Computed values

formula, system, method, remark, infrared band strength per cell for out-of-plane polarisation [km/mol]
amorphous SiO2 with 4.1 OH per nm², "band of the Si-O stretch of OH bonded to Si (mixed with the Si-O stretch of O bonded to Hf and Si; the higher in wavenumber of 2 such; one mode per cell) at the reacting site after the step O-H* + O-HfCl3* → (O)2HfCl2* + HCl (earlier: HfCl4 binds at O-H and loses Cl as HCl), 1.5 nm² cell", rev-vdW-DF2, "not checked against measurements; one small patch, and a learned potential made the glass; the product may have lower forms", 46